When B1 C1 Mn4 in I422, No. 97 is calculated with DFT-LDA (remark: doubtful: it includes the strain energy of another functional's geometry), the energy of mixing from Mn2B and Mn2C in the I4/mcm structure is -88.96 meV/atom. When B1 C3 Mn8 in P422, No. 89 is calculated with GGA-PBEsol (remark: doubtful: the cell and its end members may not have kept one structure), the energy of mixing from Mn2B and Mn2C in the I4/mcm structure is 10.28 meV/atom.